{"formula": "C15 NbCr2", "xc": "PET-OMat-S (machine-learned potential)", "min. optical phonon freq. at Γ (imag. as negative) [cm⁻¹]": 189.9}
{"formula": "MgAu2Al", "sg": "P4/mmm", "xc": "BEEF-vdW", "min. optical phonon freq. at Γ (imag. as negative) [cm⁻¹]": 32.00}
{"formula": "CdZnSeTe", "sg": "R3m", "case": "on the lattice of HgZnSeTe", "xc": "PBEsol", "min. optical phonon freq. at Γ (imag. as negative) [cm⁻¹]": 35.41}
{"formula": "ordered W1.5Mo0.5Ru", "sg": "Cmmm", "case": "on the lattice of Nb3MoRu2", "xc": "r2SCAN", "min. optical phonon freq. at Γ (imag. as negative) [cm⁻¹]": -74.16}
{"formula": "Tl2Ga2S3Te", "sg": "P3m1", "case": "at 1.5 GPa", "xc": "LDA", "min. optical phonon freq. at Γ (imag. as negative) [cm⁻¹]": 20.06}
{"formula": "B2 CoAl", "sg": "Pm-3m", "case": "+3% biaxial strain in the (111) plane, other dimensions held", "xc": "PBEsol", "min. optical phonon freq. at Γ (imag. as negative) [cm⁻¹]": 290.4}
{"formula": "Ca4Ga6O13", "sg": "I-43m", "case": "on the lattice of Ca4Al6O13", "xc": "PBEsol", "min. optical phonon freq. at Γ (imag. as negative) [cm⁻¹]": -64.32}
{"formula": "BaAg2SnS4", "sg": "I222", "xc": "r2SCAN", "min. optical phonon freq. at Γ (imag. as negative) [cm⁻¹]": 46.35}
{"formula": "MgHg2S3", "sg": "Immm", "xc": "r2SCAN", "min. optical phonon freq. at Γ (imag. as negative) [cm⁻¹]": 31.01}
{"formula": "LiRhS2", "sg": "P-3m1", "xc": "PET-OMAD-S (machine-learned potential)", "min. optical phonon freq. at Γ (imag. as negative) [cm⁻¹]": 186.6}
{"formula": "ZnHfO3", "sg": "R3c", "xc": "MACE-MPA-0 (machine-learned potential)", "remark": "doubtful", "min. optical phonon freq. at Γ (imag. as negative) [cm⁻¹]": 42.55}
{"formula": "VMn3Ga2C2", "sg": "P3m1", "xc": "PBEsol", "min. optical phonon freq. at Γ (imag. as negative) [cm⁻¹]": 95.62}
{"formula": "ordered In0.5Al0.5Sb", "sg": "P-4m2", "case": "-1.6% biaxial strain in the (001) plane", "xc": "PBEsol", "min. optical phonon freq. at Γ (imag. as negative) [cm⁻¹]": 31.43}
{"formula": "La2Y2Sn2O", "sg": "I4/mmm", "xc": "SevenNet-l3i5 (machine-learned potential)", "min. optical phonon freq. at Γ (imag. as negative) [cm⁻¹]": 47.51}
{"formula": "α-ThSi2-type LaGe2", "case": "+0.5% uniaxial strain along [001]", "xc": "PET-MAD-S 1.6 (machine-learned potential)", "min. optical phonon freq. at Γ (imag. as negative) [cm⁻¹]": -26.39}
{"formula": "Mg3Ga", "sg": "Pm-3m", "xc": "WC", "min. optical phonon freq. at Γ (imag. as negative) [cm⁻¹]": 139.0}